DFT results

compound; functional; remark; result
non-crystalline In2O3-SiO2-SnO2-Ga2O3 (molar ratio 25.7:34.2:34.2:5.9); r²SCAN with HSE06's shift; a learned potential made the glass; "calculated Tauc band gap 2.84 eV; RI at 633 nm 1.921"
a-Ti50Si33Ta17; r2SCAN meta-GGA; a learned potential made the glass; "mass density 6.632 g/cm3; average atomic coordination 12.0; bond length averaged over all bonds 2.842 angstrom; formation energy -0.420 eV atom⁻¹"
non-crystalline Ta2O5-Al2O3-Bi2O3-TiO2 (molar ratio 46.7:20.6:19.6:13.1); r²SCAN with HSE06's shift; a learned potential made the glass; "calculated Tauc band gap 4.25 eV; RI at 633 nm 2.137"
non-crystalline Se52Si40Te8; r2SCAN meta-GGA; a learned potential made the glass; low-frequency dielectric constant 6.93
non-crystalline ZrO2-WO3 (molar ratio 74:26); r²SCAN+rVV10; a learned potential made the glass; "mass density 5.796 g/cm3; Young modulus 103 GPa; mean cation coordination number 6.21; bond length averaged over all bonds 2.070 angstrom; formation energy -3.21 eV atom⁻¹"
non-crystalline HfO2-Al2O3-Lu2O3-SiO2 (molar ratio 50:19.1:12.5:18.4); r2SCAN meta-GGA; a learned potential made the glass; low-frequency dielectric constant 13.3
non-crystalline HfO2-Y2O3 (molar ratio 71:29); r2SCAN meta-GGA; a learned potential made the glass; low-frequency dielectric constant 20.1
non-crystalline As30Se40Si30; r²SCAN with HSE06's shift; "a learned potential made the glass; this method failed a lab check: Tauc gap, between like materials"; calculated Tauc band gap 1.92 eV
amorphous Zr87La13 oxide; r2SCAN meta-GGA; a learned potential made the glass; low-frequency dielectric constant 25.1
non-crystalline Bi2O3-HfO2-SiO2-TeO2 (molar ratio 14.3:6.9:5.7:73.1); r²SCAN+rVV10; a learned potential made the glass; "mass density 6.334 g/cm3; Young modulus 45.2 GPa; mean cation coordination number 4.56; bond length averaged over all bonds 2.078 angstrom; formation energy -1.42 eV atom⁻¹"
non-crystalline SiO2-GeO2-B2O3-P2O5 (molar ratio 45.8:33.7:12.7:7.8); r2SCAN meta-GGA; a learned potential made the glass; low-frequency dielectric constant 4.68
amorphous Si49Ca29Al22 oxynitride with 33% N; r²SCAN+rVV10; a learned potential made the glass; "mass density 2.877 g/cm3; Young modulus 113 GPa; mean cation coordination number 4.62; bond length averaged over all bonds 1.989 angstrom; formation energy -2.52 eV atom⁻¹"
amorphous Si71Mg24Ba5 oxynitride with 66% N; r2SCAN meta-GGA; a learned potential made the glass; low-frequency dielectric constant 9.13
non-crystalline Se95Ge5; r²SCAN+rVV10; a learned potential made the glass; "mass density 4.189 g/cm3; Young modulus 11.6 GPa; average atomic coordination 2.10; formation energy 0.0504 eV atom⁻¹"
non-crystalline Sb38Se38Ge24; r²SCAN+rVV10; a learned potential made the glass; "mass density 5.320 g/cm3; Young modulus 28.8 GPa; average atomic coordination 2.95; bond length averaged over all bonds 2.632 angstrom; formation energy -0.0539 eV atom⁻¹"
non-crystalline ZnO-Al2O3-In2O3-ZrO2 (molar ratio 42.7:16.7:16.7:24); r²SCAN+rVV10; a learned potential made the glass; "mass density 5.274 g/cm3; Young modulus 109 GPa; mean cation coordination number 5.04; bond length averaged over all bonds 2.023 angstrom; formation energy -2.48 eV atom⁻¹"
non-crystalline Se43Ge38Ga19; r²SCAN with HSE06's shift; a learned potential made the glass; RI at 1550 nm 3.806
non-crystalline Se64Ge28Ga8; r2SCAN meta-GGA; a learned potential made the glass; low-frequency dielectric constant 9.48
amorphous Ge25As14Se61; r²SCAN+rVV10; a learned potential made the glass; "mass density 4.268 g/cm3; Young modulus 16.7 GPa; average atomic coordination 2.65; bond length averaged over all bonds 2.400 angstrom; formation energy -0.152 eV atom⁻¹"
amorphous Si59Mg41 oxynitride with 42% N; r²SCAN+rVV10; a learned potential made the glass; "mass density 2.882 g/cm3; Young modulus 143 GPa; mean cation coordination number 4.31; bond length averaged over all bonds 1.867 angstrom; formation energy -2.16 eV atom⁻¹"
amorphous Ge32Sb27Se41; r²SCAN+rVV10; a learned potential made the glass; "mass density 5.171 g/cm3; Young modulus 29.7 GPa; average atomic coordination 2.94; bond length averaged over all bonds 2.582 angstrom; formation energy -0.0683 eV atom⁻¹"
non-crystalline HfO2-Al2O3 (molar ratio 87:13); r²SCAN with HSE06's shift; a learned potential made the glass; "calculated Tauc band gap 5.55 eV; RI at 633 nm 2.021"
non-crystalline Se75Si20Ge5; r²SCAN+D3; a learned potential made the glass; formation energy -0.253 eV atom⁻¹
amorphous Sn43In31Zn15Si11 oxide; r2SCAN meta-GGA; a learned potential made the glass; low-frequency dielectric constant 13.1